Simulation summary

1. Ni5InCu4Bi2 (Cm): HISS theoretical energy band gap 0.00 eV
2. C2H9N11O8 (C2/c), under an applied pressure of 2 GPa: r2SCAN+D3(BJ) maximum first-shell bond length around carbon 1.367 Å, change in cell volume -6.634 %
3. GeSe2 (P41212): DFT (LDA) effective mass of electrons 0.57 m₀
4. Ni3CuAl2 (P3m1), +1.2% (11-20) biaxial strain: DFT (LDA) D(E) averaged from about 0.2 eV below to about 0.2 eV above EF 0.692 states/eV per atom, E(ε) − E(0) 3.289 meV/atom, average of the two in-plane principal stresses (tension taken as positive) 3.726 GPa